DFT results

MgO, Na_{i} diffusion, path: the lowest for long-range travel, charge +1 by hybrid DFT (HSE06) (remark: a rival form or path lies close; not checked against measurements) → minimum eigenvalue of ΔPij = Pij(saddle) − ⟨Pij(ground state)⟩, averaged over orientations, P being the elastic dipole tensor (positive for expansion) -16.0 eV, second-largest eigenvalue of the migration dipole tensor P_sad − ⟨Pgs⟩, ground state averaged over its orientations, positive sign for dilation 9.4 eV, highest principal value of the activation elastic dipole tensor (saddle point minus orientation-averaged ground state, positive for expansion) 13.0 eV
aqueous cleavage of the Si-P bond of SiH2(OH)-PH2 (a cluster model of phosphorus-doped silicon) by HF, 3 further explicit waters, etchant at 1 mol/L, associative path by LC-ωPBE-D3(BJ)/SMD//B3LYP-D4 (remark: this method missed its lab check; in ωB97M-V/SMD it lies below a neighboring minimum, so is no barrier from that side) → G(TS2) − G(separated reactants) for Si–P bond breaking with H transfer at 25 °C 49.5 kJ/mol
Cl adsorbed on clean Ag(111), coverage 3.5 nm⁻², 0.86 nm² cell by r2SCAN+rVV10 (remark: this method missed its lab check on level shifts) → work function 5.52 eV, work function shift with respect to the unmodified surface 1.02 eV
interstitial oxygen in amorphous gallium zinc oxide (Ga:Zn = 5:1), charge 0, as a peroxide ion, with O bonded to Ga at 1.88 Å, Zn at 2.33 Å, and O bonded to Ga at 1.96 Å, Zn at 2.05 Å by DFT (r2SCAN) (remark: a learned potential made the glass) → d(O–O) 1.486 Å, largest harmonic vibrational wavenumber with only the defect atoms free to move 893 cm⁻¹, Bader charge averaged over those O atoms -0.72 e
vapor-phase SiH2 insertion into a bond of MoOF4 producing MoO(SiH2F)F3 by CCSD(T)//ωB97X-D3(BJ) (remark: the same calculation in ωB97M-V missed its lab check on transition metals' reaction enthalpies) → ΔH_rxn at 298 K -262.1 kJ/mol
gaseous SiFI3⁺, doublet, cation of: fluorotriiodosilane by ωB97X-D3(BJ) → θ_max(I–Si–I) 118 degrees
(2×2)-O_hcp/Ru(0001) at θ_O = 0.25, surface Ru atom (bonded to H, O and 9 Ru; 1.1 Å below the adsorbate-free surface's top heavy atom; one of 2 alike) beside reacted SiH3(NiPr2) (split into C6H14NSi (on O and Ru) and 3 × H (on Ru)), coverage 0.99 per nm² by PBEsol ΔSCF on r2SCAN+rVV10 geometries (remark: its lab check passed, but had no case like this; other products may be lower) → EB(Ru 3d5/2) (EF = 0, calibrated to one experimental line) 279.99 eV, Ru 3d5/2 chemical shift referenced to the substrate's own Ru 3d5/2 line -0.01 eV
a free-standing (001) film of 4 cation layers cut from α-PbO2-type (Pbcn) SnO2, indexed on a 4.7 × 5.7 × 5.2 Å cell, bare by one-shot HSE06 on r2SCAN+rVV10 orbitals and geometries (remark: not checked against measurements; it may have no barrier to the lower form; only metastable; the k-mesh can miss a band edge) → ionization potential (IP) at the face with the higher vacuum level 8.45 eV, IP (surface with the lower vacuum level) 8.26 eV
amorphous InGaZnO4 of low density (5.24 g/cm³), O atom (neighbours Zn at 1.94 Å (which has 4 O), In at 2.09 Å (5 O), Zn at 2.10 Å (4 O), In at 2.23 Å (5 O); 2.66 Å from the defect) at interstitial H (charge 0; as H on metal; nearest metals Zn at 1.8 Å, Ga at 3.1 Å, Zn at 3.2 Å, In at 3.2 Å and In at 3.3 Å) by LAK on r2SCAN geometries (remark: a learned potential made the glass; this form is never the stable one in HSE06) → isotropic ¹⁷O hyperfine constant a_iso -19.9 MHz, principal ¹⁷O hyperfine coupling constant of smallest magnitude -11.0 MHz, ¹⁷O hyperfine tensor eigenvalue of second-largest magnitude -11.2 MHz, ¹⁷O hyperfine principal value (largest in magnitude) -37.5 MHz
Hf(NMe2)4 adsorbed on bare In0.5Ga0.5As(110), coverage 0.51 per nm², intact by r2SCAN+rVV10 (remark: this method missed its lab check; the alloy is an ordered stand-in) → Ead (negative values indicate attraction to the surface) -2.04 eV
loss of one Br atom from adsorbed SiBr2N(CH3)2 to the surface, forming SiBrN(CH3)2* and Br*, on Si-terminated MoSi2(112) in the tetragonal phase by harmonic transition-state theory on rev-vdW-DF2 (remark: this method missed its lab check on barriers) → log10 k_fwd (s⁻¹) at 200 °C 11.6, log10 k_fwd (s⁻¹) at 300 °C 11.8, log10 k_fwd (s⁻¹) at 400 °C 11.9, log10 of the backward rate constant in site⁻¹ s⁻¹ at 300 °C and unit coverages 9.7
conversion of H2O and Ge(OH)3(SnH3) to Ge(OH)4 and SnH4 in an aqueous medium, undissociated molecules at 1 mol/L in pure water, no explicit solvent by r2SCAN-D4/SMD//B3LYP-D4 (remark: checked against only a few measurements) → ΔG_rxn at 25 °C 2.5 kJ/mol
the reaction NH* + O* → OH* + N* on Si-terminated tetragonal WSi2(112) by harmonic transition-state theory on r2SCAN+rVV10//rev-vdW-DF2 (remark: the same calculation in rev-vdW-DF2 missed its lab check on barriers) → log10 of the backward rate constant in site⁻¹ s⁻¹ at 300 °C and unit coverages 6.5
Co(Me-amd)2 adsorbed on Co/Si-terminated CoSi(100) precovered with 6.4 Cl per nm², 1.56 nm² cell, Me-amd: N,N'-dimethylacetamidinate by rev-vdW-DF2 (remark: this method missed its lab check on clean surfaces) → adsorption energy, with more negative values meaning stronger binding -2.55 eV
the aqueous oxidation of the Si-Si bond of SiH2(SiH3)-SiH3 (a cluster model of silicon) by H2O2, 3 further explicit waters, etchant at 1 mol/L, a second alternative to the lowest path found, one-step oxidation by LC-ωPBE-D3(BJ)/SMD//B3LYP-D4 (remark: this method missed its lab check) → ΔG‡ at 25 °C (maximum rise in G from the reactants or any prior minimum) 162.3 kJ/mol
pseudomorphic Ni on Pd(110) by r2SCAN+rVV10 (remark: this method missed its lab check on wetting; the slab's magnetism may be an artefact) → ΔEf (ML 2) per atom vs. unstrained bulk metal 0.68 eV, energy per atom to bury the first monolayer beneath the top substrate layer 0.06 eV